Computed values

gaseous (1,5-cyclooctadiene)dimethylplatinum (PtMe2(cod)), Pt atom (bonded to 6 C), isolated molecule by RPBE ΔSCF on r2SCAN+rVV10 geometries (remark: its lab check passed, but lacked some of these elements; its calibration, in a metal, may not carry over; less sure for a transition metal in a compound) -> binding energy E_b of the platinum 4f7/2 level with respect to the vacuum level on a scale anchored to one measured peak 77.99 eV
Pt(111)-(2×2) with 0.25 ML of O in fcc sites, surface Pt atom (bonded to O and 9 Pt; 1.1 Å below the surface's top heavy atom; one of 12 alike) by r2SCAN ΔSCF on r2SCAN+rVV10 geometries -> platinum 4f7/2 electron binding energy below the Fermi level after calibration against a single experimental peak 71.41 eV, Pt 4f7/2 binding energy shift relative to the substrate peak 0.35 eV, initial-state component of the Pt 4f7/2 binding energy shift with respect to the substrate line 0.22 eV, relaxation contribution to the Pt 4f7/2 chemical shift with respect to the substrate peak 0.13 eV